* amorphous HfO$_2$ on an amorphous InGaZnO$_4$ substrate, O vacancy with added 2 H (charge +2; 5.1 Å into the amorphous InGaZnO4 from the interface; nearest its centre are H at 1.3 Å, H at 1.4 Å and O at 1.8 Å) in a stack: PBEsol on HSE06 geometries (remark: atoms' shifts narrowly missed their lab check; one small model of the interface; includes a wider rearrangement of the stack; the passivant doesn't stay bonded at the defect) defect-induced initial-state In 3d CLS of a single atom at 3.6 Å from the centre of the defect 0.81 eV, initial-state ΔBE(O 1s) due to the defect (single atom, lower ΔBE of 2 site types 3.7 Å from defect center) 0.15 eV, initial-state O 1s core-electron binding energy shift (ΔCEBE) induced by the defect on one atom lying 3.7 Å from its centre, the higher in value of 2 classes at that radius 0.29 eV, defect-induced initial-state In 3d CLS of a single atom at 3.9 Å from the centre of the defect 0.68 eV, defect-induced initial-state Zn 2p CLS of a single atom at 4.0 Å from the centre of the defect 0.63 eV, initial-state ΔBE(O 1s) due to the defect (single atom, lower ΔBE of 2 site types 4.1 Å from defect center) 0.58 eV
* amorphous HfO$_2$ on an amorphous InGa$_3$Zn$_2$O$_8$ substrate, Si on Ga's site with added H (charge +2; 1.8 Å into the amorphous InGa3Zn2O8 from the interface; nearest its centre are O at 0.9 Å, H at 1.7 Å and Si at 1.7 Å) in a stack: PBEsol on HSE06 geometries (remark: atoms' shifts narrowly missed their lab check; one small model of the interface; includes a wider rearrangement of the stack) defect-induced initial-state In 3d CLS of a single atom at 3.7 Å from the centre of the defect 0.35 eV, defect-induced initial-state O 1s CLS of a single atom at 4.3 Å from the centre of the defect 0.09 eV, defect-induced initial-state Ga 2p CLS of a single atom at 4.4 Å from the centre of the defect 0.24 eV, defect-induced initial-state O 1s CLS of a single atom at 4.5 Å from the centre of the defect 0.35 eV, defect-induced initial-state Zn 2p CLS of a single atom at 4.9 Å from the centre of the defect 0.27 eV
* amorphous SiO$_2$ on an amorphous InGaZnO$_4$ substrate, Ga vacancy with added 2 H (charge -1; 2.4 Å into the amorphous InGaZnO4 from the interface; nearest its centre are H at 1.3 Å, H at 1.4 Å and O at 1.6 Å) in a stack: PBEsol on HSE06 geometries (remark: atoms' shifts narrowly missed their lab check; one small model of the interface; includes a wider rearrangement of the stack; atoms move off their sites) defect-induced initial-state In 3d CLS of a single atom at 3.5 Å from the centre of the defect -0.19 eV, defect-induced initial-state O 1s CLS of a single atom at 3.8 Å from the centre of the defect -0.56 eV, defect-induced initial-state O 1s CLS of a single atom at 3.9 Å from the centre of the defect 0.05 eV, defect-induced initial-state In 3d CLS of a single atom at 4.0 Å from the centre of the defect -0.15 eV, defect-induced initial-state O 1s CLS of a single atom at 4.1 Å from the centre of the defect -0.75 eV, defect-induced initial-state O 1s CLS of a single atom at 4.2 Å from the centre of the defect 0.43 eV